* a-InGaZnO₄ at a low density of 4.75 g/cm³, O atom (neighbours Zn at 1.98 Å (which has 4 O), Zn at 1.98 Å (4 O), In at 2.05 Å (4 O); 2.66 Å from the defect) at interstitial H (charge -1; as H on metal; nearest metals Ga at 1.6 Å, In at 2.3 Å, Zn at 2.7 Å, Ga at 3.0 Å and Ga at 3.0 Å): HSE06 on r2SCAN geometries (remark: such values missed their lab check; a learned potential made the glass; usually not the lowest form at this charge; includes a lasting rearrangement of the glass) ¹⁷O quadrupole coupling C_Q (eQV_zz/h) 4.11 MHz, quadrupolar asymmetry parameter ηQ 0.61